We ran PBE0-D3(BJ)//ωB97X-D3(BJ) on dissociative electron attachment to gas-phase AlH2(SiH3) yielding H⁻ and AlH(SiH3) (remark: not checked against measurements) and found that its thermochemical threshold energy at 0 K is 2.70 eV.
We ran PBE0-D3(BJ)//ωB97X-D3(BJ) on the gas-phase dissociative ionization e⁻ + CoCl2(PH3) → CoCl2⁺ + PH3 + 2 e⁻ (remark: not checked against measurements) and found that its thermochemical threshold energy at 0 K is 11.15 eV.